Computed values

* tetragonal ScVO4 (100) on a trigonal Pd3P2S8 (0001) substrate: r2SCAN+rVV10 ideal work of separation 0.142 J/m², shortest interatomic distance across the interface 2.91 Å, interface dipole potential 0.675 eV
* cubic CsF (100) on a cubic BaSnO3 (100) substrate: r2SCAN+rVV10 ideal work of separation 1.69 J/m², shortest interatomic distance across the interface 2.12 Å, interface dipole potential -2.50 eV
* Pmmn Cu3Sn(100) on Fm-3m Be2C(111): r2SCAN+rVV10 (remark: this method failed a lab check: work of separation) ideal work of separation 0.875 J/m²
* Fm-3m NaCl(110) on Cmcm TlI(001), fit 2: r2SCAN+rVV10 ideal work of separation 0.358 J/m², shortest interatomic distance across the interface 2.96 Å, interface dipole potential -0.0550 eV
* cubic ThO2 (110) on a tetragonal BaTiO3 (110) substrate: r2SCAN+rVV10 ideal work of separation 1.45 J/m², shortest interatomic distance across the interface 2.33 Å, interface dipole potential -1.12 eV
* tetragonal Ba2ZnN2 (101) on a monoclinic V2O5 (001) substrate: r2SCAN+rVV10 ideal work of separation 1.35 J/m², shortest interatomic distance across the interface 2.49 Å, interface dipole potential -5.69 eV
* matlockite-type NdOCl (001) on a tetragonal Pb2ZrTiO6 (110) [perovskite (100)] substrate: r2SCAN+rVV10 ideal work of separation 0.622 J/m², shortest interatomic distance across the interface 2.73 Å, interface dipole potential -0.529 eV
* ReO3-type ScF3 (100) on a cubic KZnF3 (100) substrate: r2SCAN+rVV10 ideal work of separation 0.851 J/m², shortest interatomic distance across the interface 1.88 Å, interface dipole potential 2.33 eV
* tetragonal MgF2 (101) on a monoclinic ZrO2 (110) substrate: r2SCAN+rVV10 ideal work of separation 1.23 J/m², shortest interatomic distance across the interface 1.95 Å, interface dipole potential 0.732 eV
* cubic SrF2 (111) on a tetragonal Zr3GeO8 (001) substrate: r2SCAN+rVV10 ideal work of separation 1.14 J/m², shortest interatomic distance across the interface 2.26 Å, interface dipole potential -1.79 eV
* rhombohedral Ti5Al2C3 (0001) on a 4H SiC (0001)A substrate: r2SCAN+rVV10 (remark: this method failed a lab check: work of separation) ideal work of separation 5.28 J/m²
* I4/mcm Zr2Si(101) on P63/mmc BN(0001): r2SCAN+rVV10 (remark: this method failed a lab check: work of separation) ideal work of separation 0.456 J/m²
* tetragonal AgLaOS (102) on a rhombohedral Ba3Nb2O8 (01-12) substrate: r2SCAN+rVV10 ideal work of separation 0.889 J/m², shortest interatomic distance across the interface 2.51 Å, interface dipole potential 1.04 eV
* anti-ThCr2Si2-type Gd2BiO2 (001) on a cubic CaS (100) substrate: r2SCAN+rVV10 (remark: this method failed a lab check: work of separation) ideal work of separation 0.904 J/m²
* cubic YB12 (110) on a cubic MgS (100) substrate, coincidence cell 2: r2SCAN+rVV10 (remark: this method failed a lab check: work of separation) ideal work of separation 1.05 J/m²
* C2/c Al2Ge2O7(110) on F-43m CdS(110): r2SCAN+rVV10 ideal work of separation 0.739 J/m², shortest interatomic distance across the interface 2.19 Å, interface dipole potential 0.386 eV
* monoclinic LuNbO4 (010) on a rhombohedral Bi2GeTe4 (0001) substrate: r2SCAN+rVV10 ideal work of separation 0.313 J/m², shortest interatomic distance across the interface 3.20 Å, interface dipole potential 0.238 eV
* cubic FeCo (110) on a cubic SrF2 (111) substrate, coincidence cell 2: r2SCAN+rVV10 (remark: this method failed a lab check: work of separation) ideal work of separation 0.555 J/m²
* cubic HgF2 (111) on a cubic GaAs (111)A substrate, coincidence cell 3: r2SCAN+rVV10 ideal work of separation 2.24 J/m², shortest interatomic distance across the interface 1.80 Å, interface dipole potential 1.35 eV
* Fm-3m Pt(111) on Fm-3m LaSb(100): r2SCAN+rVV10 ideal work of separation 2.72 J/m², shortest interatomic distance across the interface 2.67 Å, work function difference (Pt minus LaSb) 1.98 eV
* cubic ZnGa2O4 (111) on a hexagonal InGaO3 (0001) substrate: r2SCAN+rVV10 ideal work of separation 2.54 J/m², shortest interatomic distance across the interface 1.81 Å, interface dipole potential -0.924 eV
* rhombohedral Al2O3 (0001) on a rhombohedral RbHoSe2 (10-14) substrate: r2SCAN+rVV10 ideal work of separation 1.20 J/m², shortest interatomic distance across the interface 2.40 Å, interface dipole potential 0.192 eV
* hexagonal Ru (10-11) on an orthorhombic CuSe2 (010) substrate: r2SCAN+rVV10 ideal work of separation 3.03 J/m², shortest interatomic distance across the interface 2.35 Å, work function difference (Ru minus CuSe2) -0.0940 eV
* B1 KF (100) on a t-HfO2 (101) substrate, coincidence cell 4: r2SCAN+rVV10 ideal work of separation 0.529 J/m², shortest interatomic distance across the interface 2.03 Å, interface dipole potential -1.74 eV